First-principles data

r2SCAN on r2SCAN+rVV10 geometries gives a W atom (in a molecule with no bond to the surface; bonded to 6 C) of intact adsorbed W(CO)6 on Al$_{2}$O$_{3}$ (amorphous, 7.2 surface OH per nm²) (coverage 0.90 × 10¹⁴ cm⁻²) (remark: one small patch, and a learned potential made the glass; the surface is metastable, as it has a lower form; a bond of the surface opens) an atoms-in-molecules (AIM) charge on W in the ground state of 1.58 e, a net Bader charge of the core-ionized tungsten atom, core-hole charge included of 1.32 e and a Bader electron gain ΔN of the adsorbate in response to core ionization (overestimates the transferred charge) of 0.06.
r2SCAN meta-GGA gives an O atom (bonded to 4 In; 3.86 Å from the defect) at an O vacancy holding one H (charge +1; as H on metal; the missing O was bonded to 1 In and 2 Ga; nearest metals Ga at 1.9 Å, Ga at 2.2 Å, In at 2.8 Å, In at 3.4 Å and In at 3.5 Å) in a-InGaZnO (In:Ga:Zn = 3:1:1) (remark: such values missed their lab check; a learned potential made the glass) a ¹⁷O QCC (C_Q) of 2.03 MHz and an asymmetry parameter of the nuclear quadrupole interaction of 0.71.